DFT results

r²SCAN+D3(BJ)-ATM predicts that tetragonal ReGaSi in P4/nmm, no. 129 has a theoretical widest gap near the Fermi level of 0.321 eV and a theoretical gap between filled and empty levels of 0.321 eV. PBEsol gives Bi substituting for Cd in CdSiP2 in I-42d (1 in 10) (remark: doubtful) a net spin moment of the cell of 0.257 μB and a largest spin moment on one atom of 0.037 μB. GW (G0W0@r²SCAN) predicts that cesium-site potassium (next to 1 Cl and 5 I) in orthorhombic Cs₄ClI₃ in Cmmm, no. 65 (1 in 16) has a theoretical widest gap near the Fermi level of 6.050 eV and a theoretical gap between filled and empty levels of 6.050 eV. rVV10 gives a neutral sulfur vacancy (site 3 of 3) in trigonal TiSn₃S₆Se₂ in P3̄m1, no. 164 (36-atom cell, from the pure elements) a formation energy of 1.37 eV. SCAN+rVV10 predicts that calcium-site sodium in antiperovskite Ca₃SnO in Pm3̄m, no. 221 (16.7% Na) has a theoretical gap between filled and empty levels of 0.000 eV. vdW-DF2 gives the (110) surface of half-Heusler MgPdSb (15.5 Å film) (remark: doubtful: it includes the strain energy of another functional's geometry) a surface energy of 0.65 J/m2. PBEsol gives the (100) surface of orthorhombic Pb₄Se₃Te in Imm2, no. 44 (12.4 Å film) a surface energy of 0.17 J/m2. r2SCAN gives sulfur-site tellurium (4-fold site) in tetragonal RuCo₈S₈ in I4/mmm, no. 139 (1 in 16) a density of states within about 0.4 eV of the Fermi level of 0.508 states/eV per atom. r2SCAN gives Lu substituting for Ta in θ-TaN in P-6m2 (1 in 18) a substitution energy of 1.09 eV. rVV10 predicts that monoclinic Zr₂NbSe₆ in C2/m, no. 12 has a bulk modulus of 36 GPa. HSE06 predicts that a neutral mercury vacancy in rhombohedral CdHgSeTe in R3m, no. 160 (28-atom cell, from the pure elements) (remark: doubtful: it includes the strain energy of another functional's geometry) has a formation energy of 2.74 eV. r2SCAN predicts that neutral antisite phosphorus on the palladium sublattice (11-fold site) in tetragonal ScPd₇P₂ in I4/mmm, no. 139 (30-atom cell, from the pure elements) has a formation energy of 1.82 eV. LDA gives monoclinic HfZr₃Se₄Te₄ in Cm, no. 8 (remark: doubtful: it includes the strain energy of another functional's geometry) a formation energy of -1.09 eV/atom. EV93 predicts that the (010) surface of arsenopyrite-type FeAsTe (9.1 Å film) has an electron affinity of 4.52 eV. optB88-vdW gives the (101̄0) surface of rhombohedral Sc₄Rh₂NiGa in R3̄m, no. 166 (6.5 Å film) a work function of 3.03 eV. r2SCAN predicts that cubic HfPdCuIn in F4̄3m, no. 216 has a volume of 16.8 Å³/atom.